Calculated properties

1. Si–Ge bond oxidation in SiH2(OH)-GeH3 (SiGe cluster model) by aqueous H2O2, 3 additional explicit water molecules, 1 M etchant, stepwise oxidation: PBE0-D3(BJ)/SMD//B3LYP-D4 (remark: this method missed its lab check; in ωB97M-V/SMD it lies below a neighboring minimum, so is no barrier from that side) Gibbs activation energy ΔG‡ of TS1 measured from the separate reactants (2 H transfers with formation of the Si-O bond, 25 °C) 69.4 kJ mol⁻¹, free energy at 25 °C of the second activated complex (2 hydrogen transfers) relative to the sum of the individual reactant free energies 69.8 kJ mol⁻¹
2. the aqueous cleavage of the Ge-O bond of GeF3-OSiH3 (a cluster model of SiGe's oxide) by HCl, 3 further explicit waters, etchant at 1 mol/L, its parts already together, associative path: LC-ωPBE-D3(BJ)/SMD//B3LYP-D4 (remark: this method missed its lab check; no saddle was found, so a constrained structure stands in for it; in ωB97M-V/SMD it lies below a neighboring minimum, so is no barrier from that side) Gibbs free energy change at 25 °C from the separated reactants to transition state 1 (Ge-Cl bond-forming step) 27.7 kJ mol⁻¹